Computed values

crystal  space group  case  theory  remark  result
a-Al2O3 on a-InGaZn4O7  -  Al atom (bonded to 5 O at 1.75 to 2.01 Å; 3.0 Å from the defect's centre; 3.1 Å into the amorphous Al2O3 from the interface) at an O vacancy with added S (charge +6; 0.9 Å into the amorphous Al2O3 from the interface) in a stack  HSE06 ΔSCF  atoms' shifts narrowly missed their lab check; one small model of the interface; includes a wider rearrangement of the stack; an unsure alignment; atoms move off their sites; the passivant doesn't stay bonded at the defect; the frozen core made Al's shifts 12% off in test molecules  Al 2p chemical shift relative to the same atom in the absence of the defect 1.67 eV
intermediate in the aqueous cleavage of the Si-As bond of SiH2(OH)-AsH2 (a cluster model of arsenic-doped silicon) by water (helped by H3PO4)  -  3 further explicit waters, etchant at 1 mol/L, direct path with no adduct; at this point: with the bond whole  B3LYP-D4/C-PCM  -  length of the Si–As bond to the leaving group 2.412 Å
Co  P63/mmc  cleavage along a (0001) plane doped with Pt at Co sites, 4.78 Pt per nm² or 1 per 4 primitive cells of the plane, neutral cell, cut between atomic planes 1.98 Å apart  r2SCAN on rescaled PBEsol geometries  not checked against measurements  Griffith work of fracture after relaxation (both fracture surfaces together) 3.94 J/m^2
α-cristobalite SiO2 (101) with silanol number α_OH = 4.9 nm⁻² (single silanols)  -  surface O atom (bonded to Si, and to Mn of the adsorbate; 0.2 Å below the adsorbate-free surface's top heavy atom) beside the adsorbed product of the step O-H* + Mn(MeCp)(CO)3 → O-Mn(CO)3* + MeCpH, coverage 0.61 per nm²  r2SCAN on r2SCAN+rVV10 geometries  the product may have lower forms  ground-state Bader charge of O -1.42 e; net Bader charge of the core-ionized oxygen atom, core-hole charge included -0.83 e
amorphous Ga-Zn oxide (Ga:Zn = 5:1)  -  Zn atom (bonded to 5 O; to 6 O without the defect; 2.72 Å from the defect) at interstitial H (charge -1; as a hydroxyl; nearest metals Ga at 2.4 Å, Ga at 2.6 Å, Zn at 2.7 Å, Ga at 3.0 Å and Ga at 3.2 Å)  DFT (r2SCAN)  such values missed their lab check; a learned potential made the glass; metals trap two of the electrons; includes a lasting rearrangement of the glass  C_Q(⁶⁷Zn) 19.6 MHz; electric field gradient asymmetry parameter 0.24
beta-Ga2O3  C2/m  Ca on Ga's site next to Si on Ga's site, in its lowest form at each charge  HSEsol  not checked against measurements  lowest principal value of the force dipole tensor at defect charge q = 0 (positive when it dilates the crystal) 5.1 eV; second-largest principal component of the elastic dipole tensor for charge state 0 (positive if the defect expands the lattice) 8.9 eV; elastic dipole tensor, max. principal value (q = 0, > 0 for expansion) 11.7 eV
HCHO(a) → CH2(a) + O(a) on Ru(0001) precovered with 0.6 p-cymene/nm²  -  1.59 nm² cell, cymene: p-cymene  r2SCAN+rVV10//rev-vdW-DF2  the same calculation in rev-vdW-DF2 missed its lab check on clean surfaces' barriers; the clean surface's cell may differ in width  ΔE_TS relative to the clean surface (gas-phase reference for both) 0.06 eV
interstitial H in amorphous In-Zn-O with an In/Zn atomic ratio of 2/1  -  168-atom sample no. 7  r2SCAN + transition-state theory  a learned potential made the glass; the activation energy is too high, to judge by measurements  common logarithm of the pre-exponential diffusion constant D₀ in cm² s⁻¹, charge state +1, 100 to 400 °C -1.8
aqueous-phase reaction of HF plus H3O⁺ with the titanium silicate model cluster Ti(OH)3–OSi(OH)3 that breaks the Ti–O bond  -  3 further explicit waters, etchant at 1 mol/L, its parts already together, a path on which the metal first binds the new group  PBE0-D3(BJ)/SMD//B3LYP-D4  this method missed its lab check; includes the metal's uptake of water; the metal may hold too few waters; forms with a further bridge, which can be much lower, were left out  complexation free energy at 25 °C (reactant complex minus separated reactants) -13.6 kJ mol⁻¹; free-energy difference at 25 °C (first intermediate, with the bond intact and a non-water entering group attached to the metal, minus separated reactants) -52.2 kJ mol⁻¹; second-intermediate free energy referenced to the free reactants (bond not yet broken, entering group other than water bonded to the metal, 25 °C) -24.9 kJ mol⁻¹; ΔG‡ for Ti-O bond cleavage via TS3 measured from the separated reactants at 25 °C -16.4 kJ mol⁻¹
saddle point for the gas-phase WHF5 + AlH3 → WH2F4 + AlH2F ligand-exchange reaction  -  singlet path, step 2 of 2  ωB97X-D3(BJ)  -  absolute value of the imaginary frequency 209 cm^-1; bond length d_W–Al of the additional bond between the two reacting species 2.93 Å; Mayer bond order (MBO) of the additional W–Al bond linking the reactants 0.14; bond length d_F–Al of the additional bond between the two reacting species 2.40 Å; Mayer bond order (MBO) of the additional F–Al bond linking the reactants 0.15; sum of Hirshfeld atomic charges Σq over the fragment from reactant 1 -0.12 e
2H-WS2  P63/mmc  C_S-C_S associate, 2H polytype, at the measured lattice, charge -1, D3h symmetry, local vibrational mode: the 4th highest of 5, shared by the defect's C and C  DFT (r2SCAN)  -  ¹²C→¹³C isotope shift of the harmonic frequency with both defect C atoms substituted -17.0 cm^-1
a layer of atomic N on the Mo(111) surface  -  9.7 N atoms/nm²  RPBE on rescaled rev-vdW-DF2 geometries  the same calculation in rev-vdW-DF2 missed its lab check on pure metals; the layer reconstructs the surface, and other reconstructions may be lower  E_ads per N atom vs. gas-phase NH3 − (3/2) H2, negative when exothermic -0.14 eV